DFT results

NbBC (P-6m2, #187) | LDA (remark: doubtful: it includes the strain energy of another functional's geometry) | ΔH_mix relative to NbB₂ (P63/mmc) and NbC₂ (P63/mmc): -254.1 meV per atom
Nb₄BC₇ (P-6m2, #187) | LDA (remark: doubtful: it includes the strain energy of another functional's geometry) | ΔH_mix relative to NbB₂ (P63/mmc) and NbC₂ (P63/mmc): -67.11 meV per atom